r2SCAN predicts that Al$_{6}$Cu$_{6}$Ca [Immm] has a states at the Fermi level of 0.28 per eV per atom.